Calculated properties

PBEsol, with HSE06's band energies run on In2TeS2 (space group I41md), carriers: electrons finished: acoustic-phonon resistivity share ρac/ρ for electrons (nearest 5%) = 5 %, m*_DOS (electrons, HSE06 bands) = 0.28 m₀